Computed values

| Formula | Symmetry | Case | Method | Remark | Result |
|---|---|---|---|---|---|
| beta-silicon nitride | P6_3/m, hexagonal | carbon-hydrogen pair (C_Si–H_i), charge 0, spin 1/2, about Cs symmetry, nucleus: Si with 4 N at 1.73 Å, 4.87 Å from the atom with the most spin, mean of 2 alike | HSE06 | this charge is never the stable one | site spin magnetisation (Voronoi-cell integration) 0.001 electrons |
| Ge (germanium) | - | substitutional manganese (Mn_Ge), net spin 4 μB at charge -1 and 5 μB at charge -2 | r2SCAN | the carrier changes its orbital on the way; such barriers missed their lab check, and real ones can be far lower | classical thermal barrier for electron capture from the 1D configuration-coordinate model, starting charge state -1 0.01 eV; electron capture barrier from Marcus theory (initial charge state -1) 0.01 eV; Marcus activation energy for hole capture by the defect in charge state -2 0.70 eV |